First-principles data

Task: estimate the DFT (PBEsol) result for GaAl2In2Y3N8 (space group Cm) (remark: doubtful: the cell and its end members may not have kept one structure).
Answer: energy of mixing from Y3In2Al3N8 and Y3In2Ga3N8 in the Cm structure 3.423 meV/atom